Crystal & Symmetry & Functional & Mean atomic volume [Å³/atom] \\
\hline
rhombohedral Li3Np3TiS8 & R-3m, #166 & DFT-r2SCAN & 21.7 \\
BaSr2Mg2Ga2 & R-3m & DFT-r2SCAN & 33.4 \\
orthorhombic GdTbAg2Te4 & Cmm2, #35 & r2SCAN+rVV10 & 29.6 \\
monoclinic CaGeSi & P2/m, #10 & DFT-r2SCAN & 23.1 \\